Calculated properties

[r2SCAN+rVV10] shorted capacitor of wurtzite Al0.67Sc0.33N (0001) on Pt(111) and under Zr-ended ZrN(111), 8 cation planes thick, ordered alloy with zigzag chains of the rarer cation, fcc Pt and rock-salt ZrN strained to fit the film, abrupt single-domain model, polarized away from the top interface, at the interface that the polarization points away from (remark: not checked against measurements): 2D density of Al(film)···Zr(electrode) close contacts = 21.7 per nm², shortest contact distance between film Al and electrode Zr atoms = 3.26 Å, mean separation of film Al and electrode Zr atoms in contact across the interface = 3.28 Å